First-principles data

LaRhAl4Si2 [P4/mmm] by PBEsol → bulk modulus 107 GPa
In4S3SeTe2 [R3m, #160] by vdW-DF3-opt2 (remark: doubtful: it includes the strain energy of another functional's geometry) → energy of formation -0.45 eV per atom
ordered TiGe0.5Si0.5 [Amm2, #38] by PET-OMat-S (machine-learned potential) → shear modulus (Hill average) 36.31 GPa, Young's modulus (Hill average) 97.02 GPa, highest zone-centre vibration of the computed cell 382.3 cm⁻¹, Poisson's ratio (Hill average) 0.336, longitudinal speed of sound in a polycrystal 5.629 km/s, transverse speed of sound in a polycrystal 2.798 km/s
PbTi2O5 [C2], on the lattice of BaTi2O5 by r2SCAN → theoretical band gap 2.64 eV
Hf3BN2 [Immm], -1.5% biaxial strain in the (001) plane by PBEsol → volume 11.8 Å³ per atom
TlLiRb2Cl6 [Fm-3m, #225], at the lattice parameters of Cs2LiTlCl6 by r2SCAN → lowest optical phonon at the zone centre (negative if imaginary) -33.74 cm⁻¹, mean electronic relative permittivity 3.009, long-wavelength refractive index (mean over directions) 1.735, birefringence (extraordinary less ordinary index) 0.000
Mg5CaAs4 [P-3m1, #164] by PET-MAD-S 1.6 (machine-learned potential) → volume 22.2 Å³ per atom
L10 PdPt by RPA@r2SCAN → energy of formation -0.03 eV per atom
Ag2PdBa [R-3m, #166] by LDA → density of states within about 0.2 eV of the Fermi level 0.461 states/eV per atom, mean Fermi velocity 5.839 10⁵ m/s
HfZrGeP [R3m] by MS-B86bl → density of states within about 0.2 eV of the Fermi level 0.753 states/eV per atom, mean Fermi velocity 3.357 10⁵ m/s
LiScSTe [Cc] by SevenNet-l3i5 (machine-learned potential) (remark: without LO-TO splitting) → top optical phonon 320 cm⁻¹
GaAl3C2O2 [Fmm2, #42], +0.8% axial strain in the [010] direction by HISS → theoretical band gap 2.56 eV